First-principles data

Formula, Symmetry, Case, Method, Remark, Result
NiSi2, Fm-3m, "W migration by the vacancy mechanism, on Ni's site, paired with a vacancy of Ni", RPBE on r²SCAN geometries, not checked against measurements; activation energies built on it missed their lab check, "3D migration barrier 3.00 eV; maximum saddle-point energy of the dopant-moving jumps, with the lowest dopant–vacancy pair as zero 3.00 eV"
V2N, "P-31m, trigonal", "Y diffusion via vacancies, on the V sublattice, in a pair with one V vacancy", RPBE on r²SCAN geometries, not checked against measurements; activation energies built on it missed their lab check, "migration energy along [001] 3.03 eV; upper-bound activation energy for migration in three dimensions 3.17 eV; maximum saddle-point energy of the dopant-moving jumps, with the lowest dopant–vacancy pair as zero 1.52 eV"
W, "Im-3m, cubic", "Ir diffusion via vacancies, substitutional on the W site, paired with V_W", RPBE on r²SCAN geometries, not checked against measurements, "3D migration barrier 1.61 eV; maximum saddle-point energy of the dopant-moving jumps, with the lowest dopant–vacancy pair as zero 1.13 eV; binding energy of the solute–vacancy pair (positive values mean binding) 0.70 eV"
BN, "F-43m, cubic", "diffusion of interstitial Ta, path: the lowest for long-range travel, charge +2", HSE06, not checked against measurements, "diffusion barrier 2.40 eV; migration volume (positive if pressure raises the barrier) 0.9 Å^3; dE_m/dε for in-plane biaxial strain, (001) plane (ε > 0 in tension, min. over orientations) -58 meV/%; highest slope of migration energy vs. tensile biaxial strain in the (001) plane among hop orientations 0 meV/%; lowest (signed) strain coefficient of the migration energy among orientations, under uniaxial tension along [110] -183 meV/%; max. dE_m/dε over orientations (uniaxial stress ∥ [110], tensile ε > 0) 139 meV/%"
TiN, -, "migration of the Mn(Ti)–Vac(Ti) pair, path: the lowest for long-range travel", r2SCAN, not checked against measurements, diffusion barrier 3.49 eV
Ti3SiC2, P63/mmc, Cr migration by the interstitial mechanism, PBEsol on r²SCAN geometries, not checked against measurements, "E_m in the (001) plane 1.08 eV; upper-bound activation energy for migration in three dimensions 5.68 eV; formation energy of the highest transition state for Cr migration, referenced to bulk Cr 3.10 eV"
PtAl2, Fm-3m, "W migration by the vacancy mechanism, on Al's site, paired with a vacancy of Al", RPBE on r²SCAN geometries, not checked against measurements; activation energies built on it missed their lab check, "3D migration barrier 1.53 eV; maximum saddle-point energy of the dopant-moving jumps, with the lowest dopant–vacancy pair as zero 1.53 eV"
Ni3Si, Pm-3m, V migration by the interstitial mechanism, PBEsol on r²SCAN geometries, not checked against measurements, "E_m in the (010) plane 0.82 eV; upper-bound activation energy for migration in three dimensions 1.04 eV; formation energy of the highest transition state for V migration, referenced to bulk V 4.87 eV"